DFT results

DFT (PBEsol) run on MgPd5Al4 [P4/mmm] finished: bulk elastic modulus = 145 GPa
MACE-MPA-0 (machine-learned potential) run on Bi3 O4 S4 Sb1 [Amm2] finished: bulk elastic modulus = 89 GPa